Computed values

| Crystal | Symmetry | Functional | Remark | Total magnetic moment per atom [μB per atom] |
|---|---|---|---|---|
| Al16Ti7NbO40 | Fmm2 | r²SCAN | the magnetic order is undecided | 0.0 |
| RuNbP | No. 62 | r²SCAN | - | 0.0 |
| Be2CdTe3 | No. 9 | r2SCAN+rVV10 | - | 0.0 |
| AgY2 | No. 139 | r²SCAN | - | 0.0 |
| alpha-lithium nitride | - | r²SCAN | - | 0.0 |
| Pt5B2 | No. 15 | r²SCAN | - | 0.0 |
| Au2LiNaGe2 | No. 44 | r²SCAN | - | 0.0 |
| Ti2Fe4O9 | No. 147 | r²SCAN | the magnetic order is undecided | 0.5 |